Simulation summary

## CuInP2Se6 monolayer isostructural with monolayer CuInP2S6, at -1% biaxial strain, in a form with the mobile ion in the middle plane, moved towards the other metal, on the polar form's lattice
r2SCAN+rVV10 results
remark: not checked against measurements
energy relative to the polar form: 74.11 meV per 10-atom cell